Calculated properties

- wurtzite AlN (space group P63mc), Hf on Al's site, charge -1, spin 1, about Cs symmetry, nucleus: Al with 4 N at 1.87 to 1.91 Å, 3.35 Å from the atom with the most spin: HSE06 hybrid DFT (remark: the ground state is unsure) quadrupole coupling eQVzz/h of ²⁷Al -3.10 MHz, field-gradient asymmetry η 0.86, net spin on the atom (in its Voronoi cell) 0.011 electrons, net s spin on the atom (in its PAW sphere) 0.004 electrons, net p spin on the atom (in its PAW sphere) 0.004 electrons, net d spin on the atom (in its PAW sphere) 0.001 electrons
- theta-aluminium oxide, substitutional silicon on the aluminum site (SiAl), charge 0, spin 1/2, on the Al site with 4 O at a mean 1.77 Å, about C1 symmetry, nucleus: Al with 6 O at 1.82 to 2.01 Å, 3.28 Å from the atom with the most spin: PBEsol on HSE06 geometries (remark: this charge is never the stable one) quadrupole coupling eQVzz/h of ²⁷Al -4.69 MHz, net spin on the atom (in its Voronoi cell) 0.018 electrons